{"compound": "a-Ga-Zn-O (cation ratio Ga:Zn = 1:1)", "system": "O atom (bonded to 1 Ga and 3 Zn; 3.84 Å from the defect) at interstitial H (charge +1; as a hydroxyl; nearest metals Ga at 2.2 Å, Zn at 2.4 Å, Zn at 2.5 Å, Zn at 2.6 Å and Ga at 2.7 Å)", "method": "HSE06 on r2SCAN geometries", "remark": "such values missed their lab check; a learned potential made the glass", "¹⁷O QCC (C_Q) [MHz]": 2.26}
{"compound": "4H-SiC", "space_group": "No. 186", "system": "vacant C site (Va_C), minimum-energy configuration at every charge state", "method": "HSE06 hybrid DFT", "remark": "it may have changed its form; not checked against measurements", "ε(+1/0) − E_VBM at -2% biaxial (001) strain [eV]": 1.730}
{"compound": "gaseous Zn(OH)(Me-amd)⁺", "system": "doublet, cation of: (N,N'-dimethylacetamidinato)(hydroxo)zinc", "method": "ωB97X-D3(BJ)", "interatomic distance d(Zn-O) [Å]": 1.763, "distance from the Zn centre to the nearest ligand N atom [Å]": 2.071, "maximum Zn–N distance (central atom to ligand) [Å]": 2.101, "θ_N-Zn-N [°]": 63, "smallest angle subtended at zinc by its nitrogen and oxygen neighbours [°]": 138, "θ_max(N–Zn–O) [°]": 159}
{"compound": "clean W(110)", "system": "inhibitor layer of benzoic acid (bound by PhCOOH → C7H5O2* + ½ H2), 1.48 nm² surface unit cell", "method": "rev-vdW-DF2//r2SCAN+rVV10", "remark": "r2SCAN+rVV10 missed its lab check on layers' densities and losses", "full-layer coverage, until sites run out or further molecules gain over 2.0 eV less than the first [molecules per nm²]": 2.0}
{"compound": "bare (100) face of TiN vs. amorphous SiO2 with 4.1 OH per nm²", "system": "initial uptake of tricarbonyl(trimethylenemethane)ruthenium after the inhibitor butylamine (100 Pa; a full layer wherever it stays), precursor partial pressure 10 Pa", "method": "transition-state theory on r2SCAN+rVV10 (no better than guessing on published processes)", "remark": "this method missed its lab check on sticking probabilities; first steps on ideal surfaces, not a film's selectivity; one patch of a glass that a learned potential made; the limits are for a further step that takes 1 s or no time; the reference surface relaxed to a lower form; the slab has a lower form; this approach missed its lab check on selectivity; uptake on TiN(100) may be too low", "log₁₀ of uptake rate on TiN(100) over SiO2 (lower limit, 250 °C)": -31.7, "log₁₀ of uptake rate on TiN(100) over SiO2 (lower limit, 350 °C)": -26.7, "log10(r_TiN(100)/r_SiO2) upper bound (250 °C)": -30.2, "log10(r_TiN(100)/r_SiO2) upper bound (350 °C)": -23.4}
{"compound": "scandium at the Σ7 (21-30)[0001] symmetric tilt grain boundary in hcp ruthenium", "system": "on a Ru site at a distance of 1.1 Å from the grain boundary plane, 1 solute atom per 0.61 nm² of boundary", "method": "r2SCAN meta-GGA", "remark": "this method missed its lab check", "solute binding energy relative to a substitutional site in bulk Ru, negative if bound [eV]": -0.98}
{"compound": "amorphous Al2O3 with 7.2 OH per nm²", "system": "reaction GaCl3 → GaCl2* + Cl*, 1.11 nm² cell", "method": "rev-vdW-DF2//r2SCAN+rVV10", "remark": "not checked against measurements; one patch of a glass that a learned potential made; other bonds change too; the slab has a lower form", "final-state energy with products adsorbed, relative to reactants at infinite separation [eV]": -1.54}
{"compound": "gas-phase abstraction Ru(C6H6)(chd) + OH → Ru(cyclo[CH2CHCHCHCHCH])(C6H6) + H2O", "system": "chd: 1,3-cyclohexadiene", "method": "r2SCAN-D4//ωB97X-D3(BJ)", "remark": "the same calculation in ωB97M-V missed its lab check on activation energies; part of the path wasn't followed, so the barrier may be higher", "enthalpy barrier at 298 K with respect to the free reactants on the doublet potential energy surface [kJ mol⁻¹]": -94.3}